Computed values

## amorphous Si3N4 with 4.3 NH2 and 4.3 NH per nm², reaction [C4H11O3Si]* + Ru(tmm)(CO)3 → [C4H11O3Si]Ru(tmm)(CO)2* + CO (Ru(tmm)(CO)3 = tricarbonyl(trimethylenemethane)ruthenium) at a full inhibitor layer of butyltrihydroxysilane (bound by Si(nBu)(OH)3 + NH2* → SiC4H11O3* + NH3; 3.4 per nm²), less one molecule per cell,, 1.16 nm² cell, gas at 10 Pa
transition-state theory on HSE06-D3(BJ)//r²SCAN+rVV10 results
remark: not checked against measurements; its edge-sharing tetrahedra may be unusually reactive; one patch of a glass that a learned potential made; the reference layer relaxed to a lower form; the slab has a lower form; with estimated vibrations
kB T² d ln k/dT for the reaction from the adsorbed state at 250 °C: 1.93 eV
log10 of the rate constant from the adsorbed state in s⁻¹ at 250 °C: -5.1
lg(k_rev/s⁻¹), T = 250 °C: 9.1
log10 of the reactive uptake coefficient at 250 °C: -17.0

## single F-for-O substitution in an amorphous oxide with cation composition In:Ga:Zn = 1:1:4, at an O site originally bonded to Zn at 1.99 Å, Zn at 2.03 Å, Zn at 2.04 Å, Zn at 2.09 Å, Fermi level at the conduction band minimum, against ½F2 and ½O2
HISS results
remark: a learned potential made the glass; not checked against measurements; one site in one model
formation energy at charge +1: -0.55 eV
formation energy at charge -1: 0.55 eV

## (2×2)-O/Ru(0001) (0.25 ML, hcp hollow), N atom (bonded to 2 C and Zr; one of 2 alike) of intact adsorbed ZrCp(NMe2)3, coverage 0.99 per nm²
r²SCAN+rVV10 results
d(N–C): 1.45 Å
d(N–Zr): 2.10 Å
vertical distance above the highest heavy atom of the adsorbate-free surface: 3.7 Å

## a-HfSiO₄, reaction Hf-O + HCl → Hf-Cl + H-O of one molecule with one Hf-O bond, at one 1.95 Å bond picked for a low product, with the attacked Hf bonded to 6 O, and the leaving O to 2 Hf at an angle of 107° to the bond
r²SCAN+rVV10 results
remark: a learned potential made the glass; other bonds change too; the molecule splits at another bond first; the attacked bond doesn't fully break
reaction-energy zero-point correction ΔZPE (free gas and pristine glass as reference): 0.13 eV

## gas-phase dissociative electron attachment e⁻ + TeHMe → TeH + CH3⁻
B2GP-PLYP-D3(BJ)//ωB97X-D3(BJ) results
remark: not checked against measurements
thermodynamic energy threshold E_thr at 0 K: 2.18 eV

## TiSi₂ (Strukturbericht C54), (101) twin boundary, S on Ti site, one solute atom per 0.80 nm², with a the shortest axis and c the longest
RPBE results
remark: not checked against measurements
E_seg,min (from a substitutional site in bulk TiSi₂, negative if bound): -0.37 eV

## orthorhombic SrZn₅ in Pnma, r2SCAN structure, axes b < c < a
HSE06 + Boltzmann transport with a constant mean free path results
remark: not checked against measurements
transverse orbital magnetoresistance Δρ/ρ at Bλ = 100 T nm (averaged over three axes): 5.4 %
transverse orbital magnetoresistance Δρ/ρ at Bλ = 1000 T nm (averaged over three axes): 93 %
orbital Δρ∥/ρ0 averaged over three axes at Bℓ = 100 T·nm: 3.0 %
orbital Δρ∥/ρ0 averaged over three axes at Bℓ = 1000 T·nm: 38 %

## CH₃OH* → CH₂OH* + H* on the Si-terminated CoSi₂(111) surface
harmonic transition-state theory on rev-vdW-DF2 results
remark: this method missed its lab check on barriers
log10 of the forward rate coefficient in s⁻¹ at 200 °C: -1.2
log10 of the forward rate coefficient in s⁻¹ at 300 °C: 1.0
log10 of the forward rate coefficient in s⁻¹ at 400 °C: 2.6
log10 of the reverse rate constant in s⁻¹ at 300 °C, per site at unit coverages: 1.9
log10 of the reactive sticking coefficient at 300 °C: -10.7

## initially clean Si(100)-p(2×2) with buckled dimers after adsorption of 13.5 Br atoms per nm², removal of one surface atom as SiBr3(g), 1.18 nm² cell
rev-vdW-DF2//r²SCAN+rVV10 results
remark: not checked against measurements; a rebuilt layer, which a real surface needn't reach; an upper bound
lowest removal energy found among the sites, with any ligands supplied by the surface: 2.38 eV

## freestanding (1̄11)-oriented monoclinic ZrO₂ (P21/c) thin film with a thickness of 5 cation layers, at +1.5% biaxial strain, bare
r²SCAN+rVV10 results
remark: not checked against measurements
out-of-plane distance between metal-ion layers 1 and 2, numbered from each free surface and averaged over the two: 3.143 Å
out-of-plane distance between metal-ion layers 2 and 3, numbered from each free surface and averaged over the two: 3.132 Å

## Σ65 (740)[001] symmetric tilt grain boundary in fcc Cu
GGA-PBEsol results
remark: not checked against measurements
separation energy: 3.04 J/m^2

## Be-substituted wurtzite ZnO (41.7% cation-site substitution), stress-free, one quasi-random Zn28Be20O48 cell, uniform polarization reversal through the layered hexagonal structure
GGA-PBEsol results
remark: not checked against measurements
polarization switching barrier: 221.5 meV per formula unit
ΔE(reversed − initial), same dopant site occupancy: 0.9 meV per formula unit
spontaneous polarization Ps (half the switched charge along c): 99.8 μC/cm²

## the gas-phase reaction TaEtF4 → TaEtF3 + F
ωB97M-V//PBE0-D3(BJ) results
bond dissociation enthalpy at 298 K: 587.7 kJ/mol
Gibbs free energy change of the reaction at 298 K and 1 bar: 543 kJ/mol
Gibbs free energy change of the reaction at 500 K and 1 bar: 513 kJ/mol
Gibbs free energy change of the reaction at 700 K and 1 bar: 484 kJ/mol

## diamond-cubic Ge, pair made of substitutional C and the H interstitial, in its lowest form at each charge
HSE results
formation energy relative to the unstrained crystal at -1.5% hydrostatic volume strain, defect charge 0: -74 meV
formation energy relative to the unstrained crystal at +1.5% hydrostatic volume strain, defect charge 0: 69 meV
E_f(ε) − E_f(0) for charge state q = 0, biaxial strain ε = -2% in the (001) plane, most favorable orientation: -151 meV
E_f(ε) − E_f(0) for charge state q = 0, biaxial strain ε = +2% in the (001) plane, most favorable orientation: 101 meV
E_form(ε = -1%) − E_form(ε = 0), uniaxial σ ∥ [110], q = 0, lowest-energy orientation: -85 meV
E_form(ε = +1%) − E_form(ε = 0), uniaxial σ ∥ [110], q = 0, lowest-energy orientation: -27 meV

## MFM capacitor at 0 V (ferroelectric: tetragonal P4mm PbTiO₃ (001), both electrodes: Ir (001)), 17 cation planes thick, ending in PbO, fcc Ir strained to fit the film, abrupt single-domain model, at the interface that the polarization points away from
r²SCAN+rVV10 results
remark: not checked against measurements
number of contacts from film O to electrode Ir, normalized by interface area: 6.6 per nm²
shortest O(film)–Ir(electrode) distance: 1.96 Å
average contact length d_avg from oxygen in the film to iridium in the electrode: 1.96 Å
number of contacts from film Pb to electrode Ir, normalized by interface area: 6.6 per nm²
shortest Pb(film)–Ir(electrode) distance: 2.73 Å
average contact length d_avg from lead in the film to iridium in the electrode: 2.73 Å

## amorphous InGaZnO₄, O atom (bonded to 3 In and 1 Zn at 1.94 to 2.25 Å), defect-free, quenched sample 3
r²SCAN with semicore states results
remark: such values missed their lab check; a learned potential made the glass
¹⁷O quadrupolar coupling constant C_Q: -1.60 MHz